## titanium boride (TiB2) (space group #191), vacancy-mediated Re diffusion, on Ti's site, paired with a vacancy of Ti
PBEsol on r²SCAN geometries results
remark: the same calculation in r2SCAN missed its lab check; may not be converged with the cell's size
E_a for diffusion at constant c_v: 6.50 eV

## IrAl (space group Pm-3m), Sc migration by the vacancy mechanism, on Ir's site, paired with a vacancy of Ir
RPBE on r²SCAN geometries results
remark: the same calculation in r2SCAN missed its lab check; may not be converged with the cell's size; an upper bound
E_a for diffusion at constant c_v: 4.21 eV

## titanium nitride (TiN) (space group #225), vacancy-mediated In diffusion, on N's site, paired with a vacancy of N
optB86b-vdW on r²SCAN geometries results
remark: the same calculation in r2SCAN missed its lab check; an upper bound
E_a for diffusion at constant c_v: 3.04 eV

## molybdenum silicide (MoSi2) (space group #139), vacancy-mediated Cd diffusion, on Si's site, paired with a vacancy of Si
PBEsol on r²SCAN geometries results
remark: the same calculation in r2SCAN missed its lab check; may not be converged with the cell's size
E_a for diffusion at constant c_v: 0.83 eV

## intermetallic Al3Sc (space group #221), vacancy-mediated Hf diffusion, starting from Hf on Al's site and a vacancy of Al, whose lowest pair has Hf moved to Sc's site
RPBE on r²SCAN geometries results
remark: the same calculation in r2SCAN missed its lab check; an upper bound
E_a for diffusion at constant c_v: 0.96 eV